Simulation summary

1. gas-phase abstraction Ir(EtCp)(cod) + H → Ir(cyclo[CH2CH2CHCHCH2CHCHCH])(EtCp) + H2, cod: 1,5-cyclooctadiene: ωB97X-D3(BJ) Hirshfeld charge on the Ir in the first product 0.19 e, H-H distance (new bond in the second product) 0.76 Å, H-H Mayer bond order (new bond in the second product) 1.00